DFT results

Formula & Space group & Case & Method & Result \\
\hline
rhombohedral AsCd4P2Rb & R-3m & ε_biax = +0.5% in the (0001) plane & r2SCAN meta-GGA & strain energy per atom 0.440 meV atom⁻¹; mean in-plane normal stress in the tension-positive convention 0.539 GPa \\
triclinic MgPSb3Si2Zn & P1 & uniaxial [001] strain of +1.6%, laterally clamped & r2SCAN meta-GGA & strain energy per atom 2.274 meV atom⁻¹; uniaxial stress (+ tensile, − compressive) 1.705 GPa \\
cubic IrMgRuTi & F-43m & ε_biax = -1% in the (111) plane & PET-MAD-S 1.6 (machine-learned potential) & strain energy per atom 2.762 meV atom⁻¹; mean in-plane normal stress in the tension-positive convention -3.087 GPa \\
trigonal ordered Ga0.25In0.75As & P-3m1 & [1-100], [0001] shear strain component = +4.5% & r2SCAN meta-GGA & strain energy per atom 2.280 meV atom⁻¹; shear stress σs 0.693 GPa \\